Calculated properties

VCr3Fe10 (Amm2); DFT (PBEsol); mean V–neighbor distance (8 nearest neighbors) 2.434 Å
Ti-Ta-Co-Al compound Ti₃TaCoAl₅ (P4mm, tetragonal), (1 1 0) surface, film thickness 5.9 Å; hybrid DFT (HSE06); calculated bandgap 0.0 eV